Computed values

1. amorphous mixed oxide of indium, gallium and zinc in the atomic proportions 1:4:1, O atom (bonded to 3 In and 1 Ga; 3.69 Å from the defect) at an O vacancy (charge +2; the missing O was bonded to 1 In, 2 Ga and 1 Zn; nearest metals In at 2.4 Å, Ga at 2.5 Å, Zn at 2.7 Å, Ga at 2.8 Å and Zn at 3.2 Å): LAK on r²SCAN geometries (remark: such values missed their lab check; a learned potential made the glass; includes a lasting rearrangement of the glass) ¹⁷O C_Q 2.71 MHz
2. amorphous In-Ga-Zn oxide (In:Ga:Zn = 4:1:1), O atom (bonded to 4 In; to 3 In without the defect; 3.37 Å from the defect) at interstitial H (charge -1; as a hydroxyl; nearest metals In at 2.5 Å, In at 2.7 Å, In at 2.8 Å, In at 3.2 Å and In at 3.3 Å): HSE06 on r²SCAN geometries (remark: such values missed their lab check; a learned potential made the glass; metals trap two of the electrons, and in HSE06 such forms are almost never as stable as charge +1; includes a lasting rearrangement of the glass; the sign means little, as η is near 1) ¹⁷O C_Q -2.31 MHz
3. a-Ga-Zn-O (cation ratio Ga:Zn = 1:5), O atom (bonded to 4 Zn; 3.95 Å from the defect) at an O vacancy holding one H (charge -1; as H on metal; the missing O was bonded to 1 Ga and 3 Zn; nearest metals Ga at 1.6 Å, Zn at 1.7 Å, Zn at 2.1 Å, Zn at 2.2 Å and Zn at 3.0 Å): LAK on r²SCAN geometries (remark: such values missed their lab check; a learned potential made the glass; it may ionize in a larger cell; metals trap two of the electrons, and in HSE06 such forms are almost never as stable as charge +1) ¹⁷O C_Q 2.40 MHz
4. amorphous mixed oxide of indium, gallium and zinc in the atomic proportions 5:1:6, O atom (bonded to 1 In and 3 Zn at 1.96 to 2.13 Å), undefected host, quenched structure no. 6: r²SCAN with semicore states (remark: such values missed their lab check; a learned potential made the glass) ¹⁷O C_Q 2.49 MHz
5. amorphous mixed oxide of indium, gallium and zinc in the atomic proportions 2:3:1, O atom (bonded to 2 In and 1 Zn; 2.89 Å from the defect) at an O vacancy holding one H (charge +1; as H on metal; the missing O was bonded to 2 Ga and 1 Zn; nearest metals Ga at 1.7 Å, Zn at 2.2 Å, Ga at 2.2 Å, Zn at 2.8 Å and Ga at 3.2 Å): r²SCAN (remark: such values missed their lab check; a learned potential made the glass; includes a lasting rearrangement of the glass) ¹⁷O C_Q 6.41 MHz, electric-field-gradient (EFG) asymmetry η 0.53
6. a-In-Ga-O (cation ratio In:Ga = 1:1), O atom (bonded to 2 In and 1 Ga at 1.83 to 2.16 Å), undefected host, quenched structure no. 5: r²SCAN with semicore states (remark: such values missed their lab check; a learned potential made the glass; the sign means little, as η is near 1) ¹⁷O C_Q 3.64 MHz
7. a-In-Zn-O (cation ratio In:Zn = 2:1), O atom (bonded to 3 In and 1 Zn; to 2 In and 1 Zn without the defect; 2.97 Å from the defect) at an O vacancy with one H 3.1 Å away (charge -1; as H on metal; the missing O was bonded to 3 In; the metals nearest to the vacant site are In at 1.5 Å, In at 2.1 Å, In at 2.4 Å, Zn at 2.4 Å and In at 3.6 Å): LAK on r²SCAN geometries (remark: such values missed their lab check; a learned potential made the glass; it may ionize in a larger cell; metals trap two of the electrons, and in HSE06 such forms are almost never as stable as charge +1; includes a lasting rearrangement of the glass) ¹⁷O C_Q -1.50 MHz
8. amorphous mixed oxide of indium, gallium and zinc in the atomic proportions 3:2:1, O atom (bonded to 2 In, 1 Ga and 1 Zn; 2.84 Å from the defect) at interstitial H (charge +1; as a hydroxyl; nearest metals Ga at 2.4 Å, In at 2.6 Å, Ga at 2.7 Å, Ga at 3.1 Å and Ga at 3.2 Å): r²SCAN (remark: such values missed their lab check; a learned potential made the glass; includes a lasting rearrangement of the glass) ¹⁷O C_Q -2.49 MHz, electric-field-gradient (EFG) asymmetry η 0.89
9. amorphous mixed oxide of indium, gallium and zinc in the atomic proportions 3:1:1, O atom (bonded to 2 In, 1 Ga and 1 Zn; 2.87 Å from the defect) at an O vacancy (charge 0; the missing O was bonded to 1 In and 2 Ga; nearest metals In at 1.5 Å, Ga at 1.6 Å, Ga at 2.4 Å, Zn at 2.7 Å and In at 3.4 Å): LAK on r²SCAN geometries (remark: such values missed their lab check; a learned potential made the glass) ¹⁷O C_Q 3.19 MHz
10. amorphous In-Ga oxide (In:Ga = 2:1), O atom (bonded to 1 In and 2 Ga; 3.32 Å from the defect) at interstitial H (charge -1; as a hydroxyl; nearest metals Ga at 2.6 Å, In at 2.7 Å, In at 2.7 Å, In at 2.8 Å and Ga at 3.0 Å): r²SCAN (remark: such values missed their lab check; a learned potential made the glass; it may ionize in a larger cell; metals trap two of the electrons, and in HSE06 such forms are almost never as stable as charge +1) ¹⁷O C_Q 5.99 MHz, electric-field-gradient (EFG) asymmetry η 0.50
11. amorphous mixed oxide of indium, gallium and zinc in the atomic proportions 1:1:4, O atom (bonded to 1 Ga and 2 Zn; 2.86 Å from the defect) at an O vacancy holding two H (charge 0; as two H on metals; the missing O was bonded to 1 In, 1 Ga and 2 Zn; nearest metals Ga at 1.8 Å, Zn at 2.1 Å, In at 2.4 Å, Zn at 2.6 Å and Ga at 3.3 Å): HSE06 on r²SCAN geometries (remark: such values missed their lab check; a learned potential made the glass) ¹⁷O C_Q 5.87 MHz
12. a-Ga-Zn-O (cation ratio Ga:Zn = 5:1), O atom (bonded to 3 Ga; 2.92 Å from the defect) at interstitial H (charge -1; as a hydroxyl; nearest metals Ga at 2.5 Å, Ga at 2.5 Å, Ga at 2.5 Å, Zn at 2.6 Å and Ga at 3.2 Å): LAK on r²SCAN geometries (remark: such values missed their lab check; a learned potential made the glass; metals trap two of the electrons) ¹⁷O C_Q 4.74 MHz
13. a-In-Zn-O (cation ratio In:Zn = 5:1), O atom (bonded to 4 In at 2.06 to 2.32 Å), undefected host, quenched structure no. 4: r²SCAN with semicore states (remark: such values missed their lab check; a learned potential made the glass) ¹⁷O C_Q -1.96 MHz
14. a-In-Zn-O (cation ratio In:Zn = 1:2), O atom (bonded to 2 In and 1 Zn; 3.20 Å from the defect) at an O vacancy (charge 0; the missing O was bonded to 1 In and 3 Zn; nearest metals Zn at 1.7 Å, In at 2.4 Å, Zn at 2.4 Å, Zn at 2.7 Å and Zn at 3.0 Å): r²SCAN (remark: such values missed their lab check; a learned potential made the glass) ¹⁷O C_Q 4.95 MHz, electric-field-gradient (EFG) asymmetry η 0.48
15. amorphous In-Ga-Zn oxide (In:Ga:Zn = 10:1:1), O atom (bonded to 3 In and 1 Zn at 1.90 to 2.37 Å), defect-free, quenched sample 6: LAK on r²SCAN geometries (remark: such values missed their lab check; a learned potential made the glass) ¹⁷O C_Q -2.02 MHz
16. amorphous In-Ga-Zn oxide (In:Ga:Zn = 1:2:1), O atom (bonded to 1 In, 1 Ga and 1 Zn; 3.75 Å from the defect) at interstitial H (charge -1; as H on metal; nearest metals Zn at 1.6 Å, Ga at 1.9 Å, Ga at 3.0 Å, Ga at 3.1 Å and Ga at 3.2 Å): HSE06 on r²SCAN geometries (remark: such values missed their lab check; a learned potential made the glass; usually not the lowest form at this charge) ¹⁷O C_Q 6.26 MHz
17. a-In-Ga-O (cation ratio In:Ga = 3:1), O atom (bonded to 3 In and 1 Ga at 1.87 to 2.46 Å), undefected host, quenched structure no. 7: LAK on r²SCAN geometries (remark: such values missed their lab check; a learned potential made the glass; the sign means little, as η is near 1) ¹⁷O C_Q -2.46 MHz
18. a-Ga-Zn-O (cation ratio Ga:Zn = 2:1), O atom (bonded to 1 Ga and 2 Zn; 3.15 Å from the defect) at an O vacancy with one H 2.3 Å away (charge -1; as H on metal; the missing O was bonded to 2 Ga and 1 Zn; the metals nearest to the vacant site are Zn at 1.2 Å, Ga at 1.7 Å, Ga at 2.5 Å, Ga at 3.0 Å and Ga at 3.1 Å): HSE06 on r²SCAN geometries (remark: such values missed their lab check; a learned potential made the glass; metals trap two of the electrons) ¹⁷O C_Q 5.42 MHz
19. amorphous mixed oxide of indium, gallium and zinc in the atomic proportions 2:1:2, O atom (of a hydroxyl; neighbours Ga at 1.86 Å (which has 4 O), Zn at 2.00 Å (4 O); H at 0.975 Å; 0.97 Å from the defect) at interstitial H (charge +1; as a hydroxyl; nearest metals Ga at 2.4 Å, Zn at 2.4 Å, Ga at 2.9 Å, Zn at 3.0 Å and In at 3.3 Å): LAK on r²SCAN geometries (remark: such values missed their lab check; a learned potential made the glass) ¹⁷O C_Q -6.43 MHz, electric-field-gradient (EFG) asymmetry η 0.72
20. a-In-Zn-O (cation ratio In:Zn = 1:3), O atom (bonded to 4 Zn; 3.23 Å from the defect) at an O vacancy (charge 0; the missing O was bonded to 1 In and 3 Zn; nearest metals In at 1.7 Å, Zn at 1.8 Å, Zn at 2.1 Å, Zn at 2.5 Å and In at 3.3 Å): r²SCAN (remark: such values missed their lab check; a learned potential made the glass; it may ionize in a larger cell) ¹⁷O C_Q 2.32 MHz, electric-field-gradient (EFG) asymmetry η 0.71
21. amorphous In-Ga-Zn oxide (In:Ga:Zn = 1:3:6), O atom (neighbours Ga at 1.88 Å (which has 5 O), Zn at 1.88 Å (4 O), Zn at 1.92 Å (4 O); 3.15 Å from the defect) at interstitial H (charge -1; as H on metal; nearest metals Zn at 1.6 Å, Zn at 1.9 Å, Zn at 2.7 Å, Ga at 2.9 Å and Zn at 3.3 Å): HSE06 on r²SCAN geometries (remark: such values missed their lab check; a learned potential made the glass; usually not the lowest form at this charge; includes a lasting rearrangement of the glass) ¹⁷O C_Q 5.95 MHz, electric-field-gradient (EFG) asymmetry η 0.11
22. a-In-Ga-O (cation ratio In:Ga = 1:5), O atom (bonded to 1 In and 2 Ga; 3.52 Å from the defect) at interstitial H (charge +1; as a hydroxyl; nearest metals Ga at 2.3 Å, Ga at 2.5 Å, In at 2.5 Å, Ga at 2.6 Å and Ga at 3.0 Å): LAK on r²SCAN geometries (remark: such values missed their lab check; a learned potential made the glass) ¹⁷O C_Q 5.88 MHz
23. a-InGaZnO4 obtained at a quenching rate of 3 K ps⁻¹, O atom (bonded to 1 In, 1 Ga and 2 Zn; 2.73 Å from the defect) at an O vacancy (charge +2; the missing O was bonded to 2 In and 1 Ga; nearest metals In at 2.0 Å, Ga at 2.1 Å, Ga at 2.5 Å, In at 2.7 Å and Ga at 3.3 Å): r²SCAN (remark: such values missed their lab check; a learned potential made the glass) ¹⁷O C_Q 3.84 MHz, electric-field-gradient (EFG) asymmetry η 0.22
24. a-Ga-Zn-O (cation ratio Ga:Zn = 1:1), O atom (bonded to 1 Ga and 2 Zn; 3.12 Å from the defect) at interstitial H (charge +1; as a hydroxyl; nearest metals Zn at 2.4 Å, Zn at 2.4 Å, Zn at 2.4 Å, Zn at 2.7 Å and Ga at 2.7 Å): LAK on r²SCAN geometries (remark: such values missed their lab check; a learned potential made the glass) ¹⁷O C_Q 4.39 MHz
25. a-Ga-Zn-O (cation ratio Ga:Zn = 1:2), O atom (bonded to 4 Zn; 2.96 Å from the defect) at an O vacancy (charge +2; the missing O was bonded to 4 Zn; nearest metals Zn at 1.9 Å, Zn at 2.1 Å, Zn at 2.4 Å, Zn at 3.0 Å and Zn at 3.3 Å): LAK on r²SCAN geometries (remark: such values missed their lab check; a learned potential made the glass; the sign means little, as η is near 1) ¹⁷O C_Q -0.69 MHz
26. amorphous Ga2O3, O atom (bonded to 3 Ga; 2.68 Å from the defect) at an O vacancy (charge +2; the missing O was bonded to 3 Ga; nearest metals Ga at 2.1 Å, Ga at 2.2 Å, Ga at 3.0 Å, Ga at 3.1 Å and Ga at 3.3 Å): HSE06 on r²SCAN geometries (remark: such values missed their lab check; a learned potential made the glass) ¹⁷O C_Q 6.70 MHz
27. amorphous mixed oxide of indium, gallium and zinc in the atomic proportions 1:3:2, O atom (bonded to 1 In, 1 Ga and 2 Zn; 3.26 Å from the defect) at an O vacancy (charge +2; the missing O was bonded to 2 Ga and 1 Zn; nearest metals Ga at 1.9 Å, Zn at 2.1 Å, Ga at 2.6 Å, Ga at 3.2 Å and Zn at 3.3 Å): r²SCAN (remark: such values missed their lab check; a learned potential made the glass) ¹⁷O C_Q 3.75 MHz, electric-field-gradient (EFG) asymmetry η 0.53
28. amorphous mixed oxide of indium, gallium and zinc in the atomic proportions 2:1:1, O atom (bonded to 3 In and 1 Ga; to 2 In, 1 Ga and 1 Zn without the defect; 3.39 Å from the defect) at an O vacancy holding one H (charge -1; as H on metal; the missing O was bonded to 1 In, 1 Ga and 1 Zn; nearest metals Zn at 1.5 Å, Ga at 1.8 Å, In at 2.0 Å, Ga at 2.7 Å and Zn at 3.5 Å): LAK on r²SCAN geometries (remark: such values missed their lab check; a learned potential made the glass; the structure isn't a minimum in HSE06; it may ionize in a larger cell; metals trap two of the electrons, and in HSE06 such forms are almost never as stable as charge +1) ¹⁷O C_Q 4.45 MHz
29. amorphous In-Ga oxide (In:Ga = 1:2), O atom (bonded to 1 In and 2 Ga; 2.70 Å from the defect) at an O vacancy holding one H (charge +1; as H on metal; the missing O was bonded to 3 Ga; nearest metals Ga at 1.9 Å, Ga at 1.9 Å, Ga at 2.6 Å, In at 3.2 Å and Ga at 3.3 Å): LAK on r²SCAN geometries (remark: such values missed their lab check; a learned potential made the glass) ¹⁷O C_Q 4.34 MHz
30. amorphous In2O3, O atom (of a hydroxyl; neighbours In at 2.21 Å (which has 6 O), In at 2.24 Å (6 O), In at 2.25 Å (6 O); H at 0.969 Å; 0.97 Å from the defect) at two interstitial H from a split H2 (charge 0; as one H on metal and a hydroxyl; the metals nearest to either H are In at 1.7 Å, In at 2.7 Å, In at 2.8 Å, In at 2.9 Å and In at 3.2 Å): HSE06 on r²SCAN geometries (remark: such values missed their lab check; a learned potential made the glass; includes a lasting rearrangement of the glass) ¹⁷O C_Q -5.97 MHz, electric-field-gradient (EFG) asymmetry η 0.10
31. amorphous mixed oxide of indium, gallium and zinc in the atomic proportions 2:1:3, O atom (bonded to 1 Ga and 2 Zn; 1.49 Å from the defect) at interstitial H (charge -1; as a hydroxyl; nearest metals Zn at 2.5 Å, Zn at 2.6 Å, Zn at 2.6 Å, Ga at 2.7 Å and In at 2.7 Å): HSE06 on r²SCAN geometries (remark: such values missed their lab check; a learned potential made the glass; it may ionize in a larger cell; metals trap two of the electrons, and in HSE06 such forms are almost never as stable as charge +1; the sign means little, as η is near 1) ¹⁷O C_Q 3.29 MHz
32. amorphous In-Zn oxide (In:Zn = 1:1), O atom (bonded to 2 In and 2 Zn; 3.03 Å from the defect) at interstitial H (charge +1; as a hydroxyl; nearest metals Zn at 2.3 Å, Zn at 2.3 Å, Zn at 2.6 Å, In at 2.6 Å and In at 2.8 Å): HSE06 on r²SCAN geometries (remark: such values missed their lab check; a learned potential made the glass) ¹⁷O C_Q -2.13 MHz